r2SCAN gives Nb5Au2 (I4/mmm) an E$_{form}$ of -0.12 eV per atom.
r2SCAN predicts that orthorhombic Sc$_2$Mo$_3$Si$_4$ (Pnma) has an E$_{form}$ of -0.74 eV per atom.
r2SCAN gives MgTi3C2N2 (I4/mmm) an E$_{form}$ of -1.20 eV per atom.
r2SCAN gives tetragonal Ba$_{18}$NiHf$_8$O$_{36}$ (I4/mmm) an E$_{form}$ of -3.27 eV per atom.
r2SCAN predicts that monoclinic Sc$_3$Hf$_2$TiC$_4$ (C2/m) has an E$_{form}$ of -0.81 eV per atom.
r2SCAN gives triclinic Na$_4$Mg$_3$ZnH$_{12}$ (P$\bar{1}$) an E$_{form}$ of -0.24 eV per atom.
r2SCAN predicts that YPaAs2 (I41/amd) has an E$_{form}$ of -1.49 eV per atom.
r2SCAN gives monoclinic Pb$_{15}$Zr$_{16}$PoO$_{48}$ (Cm) an E$_{form}$ of -2.68 eV per atom.